Simulation summary

Crystal  Method  Remark  E$_{bind}$ at the most favourable binding site, free-atom reference, positive when bound [eV]  Energy of the most strongly bound site measured from the adatom state on the pristine sheet [eV]
one Hf atom on free-standing single-layer 1H-MoS$_2$ with a lone substitutional Nb on one Mo position  HSE06+rVV10 on r2SCAN+rVV10 geometries  the same calculation in r2SCAN+rVV10 missed its lab check; a lower state that displaces an atom of the sheet isn't counted  4.47  -1.84